Computed values

Q: What does PBEsol (partly with r2SCAN force constants) + T-matrix give for a substitutional Er impurity at the In site in ZnInGaO4 (indium gallium zinc oxide) (No. 160) (ordered model, charge q = 0) (remark: not checked against measurements; the real, disordered material conducts heat much less well)?
A: The resonance frequency for phonon scattering is 2.0 THz.

Q: What does HSE06 (partly with r2SCAN force constants) + T-matrix give for a Zn_Al center in AlN (net charge -1 e) (remark: not checked against measurements; the defect's scattering is probably a little low; a weak resonance can come from the cell's size)?
A: The resonance frequency for phonon scattering is 4.8 THz.

Q: What does HSE06 (partly with r2SCAN force constants) + T-matrix give for Pb on C's site in 4H-SiC (P63mc) (4H polytype, hexagonal (h) C site, neutral) (remark: not checked against measurements; from a small supercell, whose images affect the defect strongly)?
A: The resonance frequency for phonon scattering is 3.1 THz.

Q: What does HSE06 (partly with r2SCAN force constants) + T-matrix give for Ta on Al's site in zinc-blende AlAs (F-43m) (neutral, 2 unpaired electrons) (remark: not checked against measurements; leaves out scattering by the defect's spin or reorientation)?
A: The resonance frequency for phonon scattering is 1.8 THz.